Simulation summary

Formula; Space group; Case; Method; Remark; Voronoi spin population of the atom [electrons]
3C-SiC; F-43m; interstitial C, 3C polytype, charge 0, spin 1, about D2d symmetry, nucleus: Si with 4 C at 1.87 to 1.89 Å, 7.33 Å from the atom with the most spin, mean of 8 alike; PBEsol on HSE06 geometries; not a gapped ground state in this method; 0.004